Calculated properties

Formula; System; Theory; Remark; Core-level Sb 3d5/2 binding-energy shift (relative to Sb bonded to 3 N in gaseous Sb(NMe2)3) [eV]; Final-state (screening) part of the Sb 3d5/2 shift (relative to Sb bonded to 3 N in gaseous Sb(NMe2)3) [eV]
H–Si(100)(2×1) with one Si–H bond per dimer atom; "Sb atom (in C4H12N2Sb; bonded to 2 N, and to Si of the surface) of the adsorbed product of the step Si-H* + Sb(NMe2)3 → Si-Sb(NMe2)2* + HNMe2, surface coverage 0.85 nm⁻²"; r2SCAN ΔSCF on r2SCAN+rVV10 geometries; "not checked against measurements; the product may have lower forms; less sure, as electrons probably drifted into a level that the hole pulls down"; -1.39; -1.77